Simulation summary

revPBE run on HfZrSiGeO8 [I-4] (remark: doubtful: it includes the strain energy of another functional's geometry) finished: formation energy = -2.64 eV per atom